formula, symmetry, system, theory, remark, result
boron arsenide, "F-43m, cubic", "interstitial Li at the core of the 30° Shockley partial dislocation with B core atoms, Burgers vector 1/6⟨112⟩, line along ⟨110⟩, glide plane (111), core structure: glide set, with its core atoms paired along the line, one defect per 13.5 Å of line", r2SCAN, "this method missed its lab check in Si; includes the potential of a charged line, which depends on the cell", binding energy to the dislocation (positive = attractive) at a Fermi level 0.11 eV above the VBM 1.02 eV; binding energy to the dislocation (positive = attractive) at a Fermi level 0.7 eV above the VBM 1.02 eV
molybdenum, "Im-3m, cubic", "Ge_Mo at a ⟨100⟩-type edge dislocation, Burgers vector ⟨100⟩, line along ⟨011⟩, glide plane (011), one defect per 8.9 Å of line", PBEsol, the same calculation in r2SCAN missed its lab check in other metals, dislocation binding energy Eb (Eb > 0 means attraction) 1.51 eV
gallium(III) phosphide, "F-43m, cubic", "sulfur on the phosphorus sublattice at the P-core Lomer dislocation, Burgers vector 1/2⟨110⟩, line along ⟨110⟩, glide plane (001), core structure: 5/7 ring, one defect per 15.4 Å of line", r2SCAN, "this method missed its lab check in Si; may be much too strong, as the cell's other dislocations add to the shear; includes the potential of a charged line, which depends on the cell; the crystal between the cell's cores is strongly sheared", binding energy to the dislocation (positive = attractive) at a Fermi level 0.34 eV above the VBM 0.10 eV; binding energy to the dislocation (positive = attractive) at a Fermi level 1.14 eV above the VBM 0.33 eV
silicon carbide, "F-43m, cubic", "O_C at the Si-core Lomer edge dislocation, Burgers vector 1/2⟨110⟩, line along ⟨110⟩, glide plane (001), core structure: 5/7 ring, one defect per 12.3 Å of line", dielectric-dependent r2SCAN hybrid on r2SCAN geometries, the same calculation in r2SCAN missed its lab check in Si; the crystal between the cell's cores is strongly sheared, "defect–dislocation binding energy for q = +2, positive for attraction 1.63 eV"
Ag, Fm-3m, "S on Ag's site at the 1/2⟨110⟩ edge dislocation, Burgers vector 1/2⟨110⟩, line along ⟨112⟩, glide plane (111), one defect per 9.9 Å of line", RPBE on PBEsol geometries, the same calculation in r2SCAN missed its lab check, dislocation binding energy Eb (Eb > 0 means attraction) 0.17 eV
indium(III) phosphide, "F-43m, cubic", "Al_In substitutional defect at a 90° Shockley partial with P core, Burgers vector 1/6⟨112⟩, line along ⟨110⟩, glide plane (111), core structure: glide set, with the double-period reconstruction, one defect per 16.7 Å of line", r2SCAN, this method missed its lab check in Si, binding energy to the dislocation (positive = attractive) at a Fermi level 0.49 eV above the VBM 0.19 eV; binding energy to the dislocation (positive = attractive) at a Fermi level 1.03 eV above the VBM 0.19 eV
gallium antimonide, "F-43m, cubic", "B substituting for Ga at the Ga core of a 30° Shockley partial, Burgers vector 1/6⟨112⟩, line along ⟨110⟩, glide plane (111), core structure: glide set, with its core atoms paired along the line, one defect per 17.3 Å of line", dielectric-dependent r2SCAN hybrid on r2SCAN geometries, the same calculation in r2SCAN missed its lab check in Si; an electronic state is unsure, "defect–dislocation binding energy for q = 0, positive for attraction 0.35 eV"
Si, Fd-3m, "Cd on Si's site at the 90° Shockley partial, Burgers vector 1/6⟨112⟩, line along ⟨110⟩, glide plane (111), core structure: glide set, with the double-period reconstruction, one defect per 15.4 Å of line", HSE06 on r2SCAN geometries, the same calculation in r2SCAN missed its lab check, "Eb to the dislocation (Eb > 0 attractive), EF at midgap, q_core = 0, q_bulk = -1 1.11 eV; defect–dislocation binding energy for q = 0, positive for attraction 1.21 eV; defect–dislocation binding energy for q = -1, positive for attraction 0.98 eV; defect–dislocation binding energy for q = -2, positive for attraction 0.98 eV"
gallium(III) arsenide, "F-43m, cubic", "F_i at the Ga-terminated core of the Lomer dislocation, Burgers vector 1/2⟨110⟩, line along ⟨110⟩, glide plane (001), core structure: 5/7 ring, one defect per 16.0 Å of line", dielectric-dependent r2SCAN hybrid on r2SCAN geometries, "the same calculation in r2SCAN missed its lab check in Si; includes the potential of a charged line, which depends on the cell; the crystal between the cell's cores is strongly sheared", "dislocation binding energy (positive = attractive), EF at 47% of the gap above the VBM, charge +1 at the core and -1 in the bulk 1.91 eV"
aluminum arsenide, "F-43m, cubic", "B substituting for Al at the Al core of a 90° Shockley partial, Burgers vector 1/6⟨112⟩, line along ⟨110⟩, glide plane (111), core structure: glide set, with the double-period reconstruction, one defect per 16.1 Å of line", r2SCAN, this method missed its lab check in Si, binding energy to the dislocation (positive = attractive) at a Fermi level 0.78 eV above the VBM 0.69 eV; binding energy to the dislocation (positive = attractive) at a Fermi level 1.29 eV above the VBM 0.64 eV
Ta, Im-3m, "interstitial C at the 1/2⟨111⟩ 71° mixed dislocation, Burgers vector 1/2⟨111⟩, line along ⟨111⟩, glide plane (110), one defect per 8.5 Å of line", RPBE on PBEsol geometries, the same calculation in r2SCAN missed its lab check, dislocation binding energy Eb (Eb > 0 means attraction) 0.48 eV
BP, F-43m, "In on B's site at the B core of the 30° Shockley partial, Burgers vector 1/6⟨112⟩, line along ⟨110⟩, glide plane (111), core structure: glide set, with its core atoms paired along the line, one defect per 12.8 Å of line", r2SCAN, this method missed its lab check in Si, binding energy to the dislocation (positive = attractive) at a Fermi level 0.15 eV above the VBM 1.27 eV; binding energy to the dislocation (positive = attractive) at a Fermi level 1.15 eV above the VBM 1.27 eV
gallium(III) nitride, "P63mc, hexagonal", "Sc replacing Ga at an edge-type threading dislocation with an a-type Burgers vector, Burgers vector 1/3⟨11-20⟩, line along [0001], glide plane (1-100), core structure: 5/7 ring, one defect per 10.4 Å of line", r2SCAN, this method missed its lab check in Si, "defect–dislocation binding energy for q = 0, positive for attraction 1.00 eV"
aluminum, "Fm-3m, cubic", "Mn_Al at the 60° 1/2⟨110⟩ dislocation, Burgers vector 1/2⟨110⟩, line along ⟨110⟩, glide plane (111), one defect per 8.5 Å of line", r2SCAN on PBEsol geometries, this method missed its lab check; relaxed with another moment than this method's, dislocation binding energy Eb (Eb > 0 means attraction) 0.06 eV
zinc(II) sulfide, "F-43m, cubic", "P_S substitutional defect at a 30° Shockley partial with Zn core, Burgers vector 1/6⟨112⟩, line along ⟨110⟩, glide plane (111), core structure: glide set, unreconstructed, one defect per 15.2 Å of line", r2SCAN, "this method missed its lab check in Si; includes the potential of a charged line, which depends on the cell", "defect–dislocation binding energy for q = -1, positive for attraction 0.84 eV"
gold, "Fm-3m, cubic", "V solute substituting for Au at the 60° dislocation with Burgers vector 1/2⟨110⟩, Burgers vector 1/2⟨110⟩, line along ⟨110⟩, glide plane (111), one defect per 8.7 Å of line", r2SCAN on PBEsol geometries, "this method missed its lab check in other metals; only the best place tried, as it's hardly bound or is repelled", dislocation binding energy Eb (Eb > 0 means attraction) 0.00 eV